Simulation summary

| Formula | Space group | System | Functional | Remark | Result |
|---|---|---|---|---|---|
| PdAgS4 | P2/c | (010) surface, 3.9 Å film | N12 | - | work function Φ 5.05 eV |
| Ti3Fe8Al | P3m1 | neutral Ti vacancy (next to 12 Fe and 4 Ti), 36-atom cell, from the pure elements | rMS-RPBEl | doubtful: it includes the strain energy of another functional's geometry | ΔE_f 4.19 eV |
| PdNiIn2Bi (11-20) | P3m1, trigonal | film thickness 6.7 Å | HSE03 | - | computed band gap 0.00 eV |
| GeSi3C3Sn | Pm | neutral Sn-on-Ge antisite, 32-atom cell | r²SCAN | - | average outward movement of the atoms coordinating the defect site 0.123 Å; maximum atomic displacement in the host lattice 0.140 Å |
| Y8Al (110) | I4/mmm, tetragonal | film thickness 14.8 Å | r²SCAN | - | work function Φ 3.07 eV |
| Zr5InPb3 | P6_3/mcm, hexagonal | Hg-for-In substitution, 1 out of 4 | AM05 | - | density of states within about 0.4 eV of the Fermi energy 0.716 states/eV per atom |
| GdPdCd | P-62m | - | PBEsol+SOC | - | density of states within about 0.4 eV of the Fermi energy 1.109 states/eV per atom; maximum local spin moment 6.782 μB; maximum magnitude of the site-projected orbital moment 0.081 μB |
| Y3Sc5N8 | C2/m | P substituting for N (site 1 of 4), 1 in 16 | BEEF-vdW | doubtful: it includes the strain energy of another functional's geometry | substitutional energy 2.55 eV |
| Co2ZnSi | - | (110) film, about 11 Å thick (on the ordered crystal's own axes), with Ir for the outermost Co | rev-vdW-DF2 | - | work function Φ 5.16 eV |
| Ca3LaNi8 | R3m | - | GGA-PBEsol | - | volume 15.0 Å3/atom |
| Co2V2O7 (010) | C2/m, monoclinic | film thickness 8.5 Å | r²SCAN | doubtful: the cell isn't fully relaxed | maximum local spin moment 2.580 μB |
| LaN2 | I4/mmm, tetragonal | C-for-N substitution, x_C = 6.25% | rMS-RPBEl | - | density of states within about 0.4 eV of the Fermi energy 0.540 states/eV per atom |
| Au3Cu (10-10) | R-3m, rhombohedral | film thickness 8.2 Å | HSEsol | - | work function Φ 5.09 eV |
| Mo4Co3 | Cmmm | neutral Mo-on-Co antisite, 28-atom cell | HSE12s | - | density of states within about 0.4 eV of the Fermi energy 0.614 states/eV per atom |
| CaPt4Ga6 | P-6m2, hexagonal | - | r²SCAN | - | lattice parameter a 7.420 Å; unit-cell parameter c 3.924 Å |
| HgZn3STe3 (010) | Amm2, orthorhombic | film thickness 8.5 Å | HSE | - | conduction band minimum below the vacuum level 4.64 eV |